Simulation summary

Task: estimate the HSE result for Ce2MnS6Sc (space group R3).
Answer: computed least direct gap 1.38 eV

Task: estimate the r²SCAN result for Ti5VPd4 (space group P4/mmm).
Answer: volume 15.4 Å³/atom

Q: What does r²SCAN give for K2O12P4Pb (space group I-4)?
A: The bulk modulus is 29 GPa.

Task: estimate the r²SCAN+U result for Y2NiAlO6 (space group P21/c).
Answer: volume 10.5 Å³/atom

Task: estimate the r²SCAN result for RbLiZrS3 (space group P21/m).
Answer: quadrupole coupling size (Li) 0.021 MHz, highest NQR line (Li) 0.011 MHz, field gradient Vzz (Zr) -3.57 ×10²¹ V/m², field gradient's asymmetry (Zr) 0.67, quadrupole coupling size (Zr) 15.2 MHz and highest NQR line (Zr) 4.25 MHz

Task: estimate the r²SCAN result for AlCaPd4Sn2 (space group R-3m).
Answer: energy of formation -0.69 eV/atom

Task: estimate the r²SCAN result for CrNaSe2 (space group R-3m).
Answer: shear modulus 34.6 GPa, Young's modulus 85.4 GPa, Poisson ratio 0.23, density 4.67 g/cm³, hydrostatic bulk modulus 52.2 GPa and universal anisotropy index 0.57

Q: What does r²SCAN give for Pt5RhTi6 (space group C2/m)?
A: The field gradient Vzz (Rh) is -2.14 ×10²¹ V/m² and the field gradient's asymmetry (Rh) is 0.95.